First-principles data

The (11-20) surface of δ-WN (P-6m2) (10.0 Å film) was studied in MACE-MPA-0 (machine-learned potential), where its surface energy equals 2.25 J/m².

Within optB86b-vdW, ZrV2 (I4_1/amd) (+2.4% biaxial strain in the (001) plane) is found to have a density of states within about 0.4 eV of the Fermi level of 1.789 states/eV per atom.

A neutral Cs vacancy in CsOs2O6 (I4_1/amd) (supercell of 36 atoms) was studied in DFT (PBE), where its density of states within about 0.4 eV of the Fermi level equals 0.655 states/eV per atom.

Within r2SCAN+D3(BJ), a sheet of Sn2S2TeSe (remark: doubtful) is found to have a work function of 4.92 eV.

W4S4Se3Te (Pm) was studied in GFN1-xTB (tight binding) (remark: doubtful: it relaxed to a cell whose proportions differ from the given one's by over 8%), where its computed widest gap near the Fermi level equals 1.061 eV and its computed gap between filled and empty levels equals 1.061 eV.

Within DFT (PBE), substitutional Sb on the Te site in a sheet of MoTe2 (site fraction 1/24) (remark: doubtful) is found to have a work function of 4.80 eV.

Within r2SCAN meta-GGA, the (11-20) surface of GeSi2 (P3m1) (7.8 Å film, hydrogen-capped) is found to have an electron affinity of 3.31 eV.

Within DFT (PBE), Pb2SSe(11-20) surface (P3m1) (thickness t = 5.0 Å) is found to have a surface energy of 0.15 J/m².

Within DFT (PBE), YFe2B2(100) surface (I4/mmm) (thickness t = 3.6 Å) is found to have a mean distance to the nearest neighbour of 2.018 Å, a distance between the film's outermost nuclei of 2.741 Å and a shortest distance between two atoms of 1.718 Å.

The (100) surface of MgPb (Pmma) (10.7 Å film) was studied in DFT (PBEsol) (remark: doubtful: the k-mesh, or the interpolation on it, may be too coarse), where its density of states within about 0.2 eV of the Fermi level equals 0.425 states/eV per atom.

Within DFT (PBE), a nanosheet of Sn2SiGeSe8 is found to have an electron affinity of 5.57 eV.

PtCuTe2 (P4/mmm) was studied in DFT (PBEsol), where its volume equals 20.3 Å³ per atom.

Within vdW-DF-C09, the (100) surface of FeB-type TiSi (Pnma) (12.9 Å film) is found to have a density of states within about 0.2 eV of the Fermi level of 0.526 states/eV per atom.

HfTi4N5(001) surface (I4/m) (thickness t = 4.3 Å) was studied in r2SCAN meta-GGA, where its computed band gap equals 0.00 eV.

Within SevenNet-0 (machine-learned potential), KLaZr2O6 (P4/mmm) is found to have a volume of 14.6 Å³ per atom.

Sb4SeSTe4 (Pm) was studied in r2SCAN meta-GGA, where its highest zone-centre vibration of the computed cell equals 265.9 cm⁻¹ and its energy of mixing from Sb2SeTe2 and Sb2STe2 in the P21/m structure equals 0.585 meV/atom.